crystal & symmetry & functional & result \\
\hline
IrRhV & No. 63 & r²SCAN & interband ε_2 at 3 eV 29; interband ε_2 at 5 eV 7.7 \\
Cu5Ag3 & P4/mmm & r²SCAN & average partial charge on copper by Bader partitioning 0.02 e; average partial charge on silver by Bader partitioning -0.03 e \\
CuZn2SnSe4 & I-42m & r2SCAN+rVV10 & occupation n_5p per Sn atom 1.9; occupation n_4p per Se atom 4.9; Se 4p-band center vs. E_F (occupied states) -4.05 eV \\
Ge2MgTh & No. 139 & r²SCAN & unscreened plasma frequency 2.16 eV; rms Fermi velocity ⟨v_F²⟩^(1/2) 7.02 ×10⁵ m/s; resistivity–mean free path product (ρλ) 79.4 ×10⁻¹⁶ Ω m²; ω_p,min 0.90 eV; largest intraband plasma frequency 2.57 eV; ρ_0λ along the best axis 57.9 ×10⁻¹⁶ Ω m² \\
Ba3CaLa2Te6 & C2/m & r2SCAN+rVV10 & bulk resistivity times mean free path along the axis where the product is largest 35.2 ×10⁻¹⁶ Ω m² \\
B6Co2Y5 & No. 166 & r²SCAN & reflection dip wavelength λ_dip 720 nm; reflectance at the dip 44 % \\
Ga3Ni4Sc2 & No. 64 & r²SCAN & DOS at the Fermi level 0.54 per eV per atom \\
SnTeY & No. 129 & r2SCAN+rVV10 & lightness (L*) 66; CIE a* 17; yellowness (b*) -1; chroma (C*_ab) 17 \\